{"formula": "LaBaSi2", "sg": "Cmcm, No. 63", "xc": "DFT-r2SCAN", "ΔHf [eV/atom]": -0.69}
{"formula": "Sn2O3", "sg": "P2_1/c, No. 14", "xc": "vdW-DF3-opt2", "ΔHf [eV/atom]": -1.66}
{"formula": "(11-23)-oriented Ga2Mg3Se6 surface", "sg": "R3, No. 146", "xc": "r2SCAN+rVV10", "surface formation energy [J/m^2]": 0.52}
{"formula": "Y3AlSe6", "sg": "Cmc21", "xc": "DFT-r2SCAN", "net spin moment [μB per atom]": 0.00}
{"formula": "Tb2C3N6", "sg": "C2/m, No. 12", "xc": "rev-vdW-DF2", "D_calc [g cm⁻³]": 5.16, "decomposition energy (negative if stable) [meV per atom]": -187}
{"formula": "Ta5Sb4", "sg": "I4/m", "xc": "the bands' velocities (r2SCAN, with PBEsol's spin-orbit correction)", "plasma energy ħω_p (r2SCAN) [eV]": 2.43}
{"formula": "NbPSe", "sg": "Immm", "xc": "DFT-r2SCAN", "D_calc [g cm⁻³]": 6.38, "decomposition energy (negative if stable) [meV per atom]": 57, "E_coh [eV/atom]": 4.95, "density of states at the Fermi energy [per eV per atom]": 0.35}
{"formula": "ZnTiNb2O8", "sg": "C2/c", "case": "temperature: 300, grain: 20, mass of: Zn, mass: 24.3", "xc": "Boltzmann equation in the hybrid HSE06, with Zn's mass set to 24.3", "wave-like tunneling fraction of κL at 300 K from the HSE06 Boltzmann transport equation with one element's atomic mass altered [%]": 18.57, "4ph share of the total scattering rate of heat-carrying phonons at 300 K (HSE06 phonon BTE, mass substitution on one element) [%]": 7.1, "κL-weighted median phonon MFP at 300 K (HSE06 BTE, one element's atomic mass modified) [nm]": 22.8, "a-axis lattice thermal conductivity at 300 K (BTE, HSE06, atomic mass of one element modified) [W m⁻¹ K⁻¹]": 4.27, "lattice thermal conductivity along the b axis at 300 K from the Boltzmann transport equation in HSE06 with the atomic mass of one element changed [W m⁻¹ K⁻¹]": 2.77, "κph parallel to c at 300 K from the Peierls–Boltzmann equation at the HSE06 level, with one element assigned a different mass [W m⁻¹ K⁻¹]": 5.04}
{"formula": "Ga2NiNd", "sg": "Cmmm, No. 65", "xc": "r2SCAN+rVV10", "principal plasma energy ratio ħω_p,mid/ħω_p,max": 0.93, "solar absorption efficiency of a flat surface [%]": 43, "T_vis (daylight, 10 nm thick film) [%]": 36, "plasmonic quality factor −ε1/ε2 at 633 nm": 0.21, "reflectance R at λ = 633 nm [%]": 50, "polarised reflectance contrast ΔR at 633 nm [points]": 13}
{"formula": "(411)-oriented AlFe8 surface", "sg": "I4/mmm, No. 139", "xc": "DFT-r2SCAN", "surface formation energy [J/m^2]": 2.48}
{"formula": "AlScO3", "sg": "R-3, No. 148", "xc": "DD-RSH-CAM", "calculated minimum direct energy gap less the fundamental gap with the dielectric-dependent range-separated hybrid DD-RSH-CAM [eV]": 0.12}
{"formula": "Zn4CdTe4S", "sg": "I-4, No. 82", "xc": "r2SCAN+rVV10", "average volume per atom [Å^3/atom]": 27.2}